Computed values

| Formula | Space group | System | Theory | Remark | Result |
|---|---|---|---|---|---|
| MgLaRhGe2 | I-4m2 | - | HSEsol | - | density of states within about 0.2 eV of the Fermi energy 0.296 states/eV per atom |
| TlSmSe2 | R-3m, #166 | - | DFT-PBEsol | - | density of states within about 0.2 eV of the Fermi energy 2.371 states/eV per atom; Fermi velocity averaged over the Fermi surface 0.659 10⁵ m/s; near-EF spin polarization 94.59 %; maximum local spin moment 5.340 μ_B |
| Co2La6N | C2/m, #12 | (110)-oriented surface, 7.5 Å film | DFT-HSE06 | - | density of states within about 0.2 eV of the Fermi energy 0.755 states/eV per atom |
| ZnScMg2 | P4mm, #99 | (110)-oriented surface, 8.9 Å film | HSEsol | doubtful | density of states within about 0.2 eV of the Fermi energy 0.550 states/eV per atom |
| Au3Pd4Ta2 | C2/m, #12 | (100)-oriented surface, 8.4 Å film | HSEsol | - | density of states within about 0.2 eV of the Fermi energy 0.282 states/eV per atom |
| Ti3In | Fm-3m | (110) surface, 9.3 Å film | AM05 | doubtful: the cells may differ in a second way, such as a distortion that only some of them made, so their differences needn't come from the stated change | density of states within about 0.2 eV of the Fermi energy 1.290 states/eV per atom; near-EF spin polarization 6.86 %; maximum local spin moment 0.846 μ_B |
| Pd2AsSe | P2_1/c, #14 | (001)-oriented surface, 8.5 Å film | DFT-PBEsol | - | density of states within about 0.2 eV of the Fermi energy 0.508 states/eV per atom |
| Pd4Si | - | (101) film, about 9 Å thick, with Au for the outermost Pd | vdW-DF2 | - | density of states within about 0.2 eV of the Fermi energy 0.383 states/eV per atom |
| InCu2Ba | R-3m, #166 | - | HISS+SOC | - | density of states within about 0.2 eV of the Fermi energy 0.483 states/eV per atom; Fermi velocity averaged over the Fermi surface 6.180 10⁵ m/s |
| NiPtFe | C2, #5 | (100)-oriented surface, 8.5 Å film | DFT-HSE06 | - | density of states within about 0.2 eV of the Fermi energy 0.296 states/eV per atom; near-EF spin polarization -21.78 %; maximum local spin moment 3.551 μ_B |
| NiCr4 | Fmmm, #69 | (010)-oriented surface, 7.7 Å film | DFT-r2SCAN | - | density of states within about 0.2 eV of the Fermi energy 1.071 states/eV per atom |
| Ag4SrGe2 | Cmmm, #65 | (100)-oriented surface, 11.0 Å film | DFT-r2SCAN | doubtful | density of states within about 0.2 eV of the Fermi energy 0.347 states/eV per atom |
| Zn4ZrHf | Immm, #71 | (100)-oriented surface, 6.4 Å film | DFT-PBEsol | - | density of states within about 0.2 eV of the Fermi energy 1.102 states/eV per atom |
| IrK2O4 | C2/m, #12 | - | DFT-r2SCAN | - | density of states within about 0.2 eV of the Fermi energy 0.414 states/eV per atom; near-EF spin polarization 98.92 %; maximum local spin moment 0.410 μ_B |
| Zr2Sc3N4 | R-3m, #166 | (10-11)-oriented surface, 5.5 Å film | DFT-HSE06 | - | density of states within about 0.2 eV of the Fermi energy 0.280 states/eV per atom |
| Bi2Ni3Te2 | - | (001) film, about 12 Å thick (on the ordered crystal's own axes), with Sb for the outermost Bi | HISS | - | density of states within about 0.2 eV of the Fermi energy 0.434 states/eV per atom |
| Rh2Sn | Pnma | (110) surface, 6.7 Å film | DFT-PBEsol | - | density of states within about 0.2 eV of the Fermi energy 1.023 states/eV per atom |
| Ir5WTi6 | Cmmm, #65 | (010)-oriented surface, 19.3 Å film | DFT-r2SCAN | - | density of states within about 0.2 eV of the Fermi energy 0.579 states/eV per atom |
| MgLa3Al | Cmcm | - | TM | - | density of states within about 0.2 eV of the Fermi energy 1.000 states/eV per atom |
| RuCeSi3 | I4mm, #107 | (100)-oriented surface, 10.4 Å film | DFT-r2SCAN | - | density of states within about 0.2 eV of the Fermi energy 0.980 states/eV per atom |
| Ga2RuSc6 | P-62m, #189 | - | r2SCAN+SOC | - | density of states within about 0.2 eV of the Fermi energy 0.913 states/eV per atom |
| PdIr2Si2 | P4/mbm, #127 | (100)-oriented surface, 14.0 Å film | BLYP | - | density of states within about 0.2 eV of the Fermi energy 0.408 states/eV per atom |
| Pt3Zn2 | R-3m | - | DFT-r2SCAN | - | density of states within about 0.2 eV of the Fermi energy 0.479 states/eV per atom |
| AlMn2Mo | P4/mmm, #123 | (110)-oriented surface, 4.2 Å film | vdW-DF-C09 | doubtful | density of states within about 0.2 eV of the Fermi energy 0.664 states/eV per atom; near-EF spin polarization -16.28 %; maximum local spin moment 1.874 μ_B |
| TiV3 | P4/nmm | (100) surface, 8.9 Å film | DFT-PBEsol | - | density of states within about 0.2 eV of the Fermi energy 1.289 states/eV per atom |
| AlAg3La | I4mm, #107 | (100)-oriented surface, 8.6 Å film | DFT-r2SCAN | doubtful | density of states within about 0.2 eV of the Fermi energy 0.551 states/eV per atom |
| AlGa2CuSr | I-4m2, #119 | (100)-oriented surface, 6.3 Å film | MS-B86bl | doubtful | density of states within about 0.2 eV of the Fermi energy 0.442 states/eV per atom |
| Al2GaC | P6_3/mmc, #194 | (10-10)-oriented surface, 10.6 Å film | DFT-r2SCAN | - | density of states within about 0.2 eV of the Fermi energy 0.162 states/eV per atom |
| Mo2Zn | P-3m1 | (10-10) surface, 7.7 Å film | r2SCAN+D3(BJ) | - | density of states within about 0.2 eV of the Fermi energy 0.853 states/eV per atom |
| Sc3Sb2S | P-3m1, #164 | (11-20)-oriented surface, 5.9 Å film | DFT-PBEsol | - | density of states within about 0.2 eV of the Fermi energy 0.506 states/eV per atom |
| LaRhGe | P63/mmc | (11-20) surface, 6.4 Å film | HSEsol | - | density of states within about 0.2 eV of the Fermi energy 0.804 states/eV per atom |
| MgNi4P2 | R-3m | - | DFT-PBEsol | - | density of states within about 0.2 eV of the Fermi energy 0.554 states/eV per atom |